First-principles data

## LaSn3(110)/GaP(110) contact
r²SCAN+rVV10 with HSE06 band edges results
remark: this method failed a lab check: a barrier's change between two metals on one substrate
barrier height Φ_Bn: 1.32 eV
barrier height Φ_Bp: 0.89 eV

## PtSi/Si(111), with interfacial Y
r²SCAN with HSE06 band edges results
remark: this method failed its lab check
barrier height Φ_Bn: 0.51 eV
barrier height Φ_Bp: 0.61 eV

## Au(111) on MgTiO3(0001) (ilmenite type)
r²SCAN+rVV10 with HSE06 band edges results
barrier height Φ_Bn: 3.27 eV

## Cu(001) on KCl(110) (rock salt type)
r²SCAN+rVV10 with HSE06 band edges results
barrier height Φ_Bn: 2.41 eV